Calculated properties

gaseous SeH(vinyl) by PBE0-D3(BJ) -> Se-H distance (centre to ligand) 1.466 Å, Se-C distance (centre to ligand) 1.889 Å, intrinsic atomic orbital charge on the central Se 0.06 e, Bader charge on the central Se 0.26 e
gaseous SeHBr by PBE0-D3(BJ) -> Se-H distance (centre to ligand) 1.469 Å, Se-Br distance (centre to ligand) 2.310 Å, intrinsic atomic orbital charge on the central Se 0.04 e, Bader charge on the central Se 0.28 e
gaseous SeHCl, name: chlorohydridoselenium by ωB97X-D3(BJ) -> Se-H distance 1.466 Å, Se-Cl distance 2.155 Å, Cl-Se-H angle 95 degrees
gaseous SeH(NMe2) by PBE0-D3(BJ) -> Se-H distance (centre to ligand) 1.487 Å, Se-N distance (centre to ligand) 1.839 Å, intrinsic atomic orbital charge on the central Se 0.14 e, Bader charge on the central Se 0.45 e
gaseous SeH(SH), name: hydrido(sulfanyl)selenium by ωB97X-D3(BJ) -> Se-H distance (center to ligand) 1.468 Å, Se-S distance 2.183 Å, H-Se-S angle 97 degrees